Calculated properties

crystal	case	functional	remark	result
hydroxylated (101) surface of α-cristobalite SiO2, 4.9 OH nm⁻², all single silanols	reaction O-AlMe(OiPr)* + H2O → O-Al(OH)(OiPr)* + CH4 (co-reactant's ligand exchange; following O-H* + AlMe2(OiPr) → O-AlMe(OiPr)* + CH4; the grafted Al is bonded to one O and one OH of the surface), surface cell area 1.63 nm²	ωB97M-V//r2SCAN+rVV10 with a CCSD(T) cluster correction	not checked against measurements	adsorption energy prior to reaction, negative for binding -0.80 eV; reaction energy with both reactants and products at infinite separation -1.47 eV; energy of reaction from isolated reactants to adsorbed products, before any product desorbs -1.64 eV; desorption energy E_des (gaseous product) 0.17 eV
hydroxylated α-Al2O3(0001), with 15.3 bridging OH per nm²	reaction O-H* + SiH2I2 → O-SiH2I* + HI (first ligand exchange), 1.37 nm² cell	r2SCAN+rVV10	not checked against measurements	adsorption energy prior to reaction, negative for binding -0.75 eV; reaction energy with both reactants and products at infinite separation -0.33 eV; E_rxn at the most stable site found (separated products vs. separated reactants) -0.55 eV
otherwise H-covered Si(001) with a (2×1) reconstruction	reaction Ge2H6(g) → GeH3* + GeH3* (dissociative adsorption) at the two atoms of one dimer (bare Ge and bare Ge), surface cell area 2.36 nm²	HSE06-D3(BJ)//r2SCAN+rVV10	not checked against measurements	adsorption energy prior to reaction, negative for binding -0.66 eV; reaction energy relative to the separated reactants -2.45 eV
otherwise H-covered 4H-SiC(0001) with bilayer steps	reaction SiCl3CH3(g) → SiCl2CH3* + Cl* (dissociative adsorption; SiCl2CH3 goes to the C atom and Cl to the Si atom) at an atom of a step's edge and a top atom bonded to it (bare C and bare Si), 2.62 nm² cell	ωB97M-V//r2SCAN+rVV10	not checked against measurements	adsorption energy prior to reaction, negative for binding -0.85 eV; reaction energy relative to the separated reactants -2.23 eV
β-Si3N4(0001) with 6.0 NH2 and 6.0 NH per nm²	reaction N-BCl2* + NH3 → N-BCl(NH2)* + HCl (co-reactant's ligand exchange; following N-H* + BCl3 → N-BCl2* + HCl; the grafted B is bonded to one NH of the surface), 1.50 nm² cell	HSE06-D3(BJ)//r2SCAN+rVV10	not checked against measurements	adsorption energy prior to reaction, negative for binding -0.91 eV; reaction energy with both reactants and products at infinite separation -0.03 eV; energy of reaction from isolated reactants to adsorbed products, before any product desorbs -1.24 eV; desorption energy E_des (gaseous product) 1.22 eV
Si(100)-(2×1) with each dimer carrying OH on one atom and H on the other, OH always on the same side of the row	reaction O-H* + SiMe3(NMe2) → O-SiMe3* + HNMe2 (first ligand exchange), surface cell area 1.18 nm²	ωB97M-V//r2SCAN+rVV10	not checked against measurements	adsorption energy prior to reaction, negative for binding -0.79 eV; reaction energy with both reactants and products at infinite separation -0.99 eV; energy of reaction from isolated reactants to adsorbed products, before any product desorbs -1.32 eV; desorption energy E_des (gaseous product) 0.34 eV
otherwise H-covered Ge(001)-2×1	reaction H2Se(g) → SeH* + H* (dissociative adsorption) at the two atoms of one dimer (bare Ge and bare Ge), 2.56 nm² cell	RPBE//r2SCAN+rVV10	not checked against measurements	adsorption energy prior to reaction, negative for binding -0.28 eV; reaction energy relative to the separated reactants -1.36 eV
uncovered Mo(110) surface	reaction W(CO)6 → W(CO)5* + CO* (dissociative adsorption), surface cell area 1.12 nm²	r2SCAN+rVV10	not checked against measurements	adsorption energy prior to reaction, negative for binding -5.32 eV; reaction energy relative to the separated reactants -5.76 eV; best-site reaction energy, separated reactants to product (best of the sites found) -6.40 eV
AlF3/α-AlF3(01-12) with one AlF3 unit added	ligand transfer F* + SiHCl(CH3)2 → H* + SiFCl(CH3)2, which hands H to the added Al atom (originally bonded to 5 F), surface unit cell of 1.92 nm²	HSE06-D3(BJ)//r2SCAN+rVV10	not checked against measurements	pre-reaction adsorption energy, negative for a bound state -1.03 eV; energy of the separated products relative to the separated reactants 0.28 eV; energy of reaction from the isolated reactants to the adsorbed products, without desorption -1.00 eV; desorption energy of the product molecule 1.28 eV
hydroxylated HfO2 (monoclinic) (-111), 2.3 terminal + 2.3 bridging OH/nm^2	reaction O-H* + SiMe3(NEt2) → O-SiMe3* + HNEt2 (first ligand exchange), surface cell area 1.31 nm²	r2SCAN+rVV10	not checked against measurements	adsorption energy prior to reaction, negative for binding -1.06 eV; reaction energy with both reactants and products at infinite separation -0.92 eV; E_rxn at the most stable site found (separated products vs. separated reactants) -1.16 eV; energy of reaction from isolated reactants to adsorbed products, before any product desorbs -1.38 eV; desorption energy E_des (gaseous product) 0.46 eV
H-passivated InN(0001), except at the reaction site	reaction GaH(g) + NH2* → NH(GaH2)* (insertion in a surface bond) at a surface In atom, three-quarters of the surface atoms H-terminated, an adjacent In among them, A = 1.30 nm² per cell	HSE06-D3(BJ)//r2SCAN+rVV10	not checked against measurements; the surface rearranged as it relaxed	adsorption energy prior to reaction, negative for binding -3.01 eV; reaction energy relative to the separated reactants -1.77 eV
Si0.75Ge0.25(001)-(2×1) with H background coverage around the reaction site, fully strained to Si (−1.0%)	reaction Ge2H6(g) → GeH3* + GeH3* (dissociative adsorption) at the two atoms of one dimer (bare Ge and bare Ge), surface cell area 2.36 nm²	HSE06-D3(BJ)//r2SCAN+rVV10	not checked against measurements; one random arrangement of the alloy	adsorption energy prior to reaction, negative for binding -0.72 eV; best-site reaction energy, separated reactants to product (best of the sites found) -2.43 eV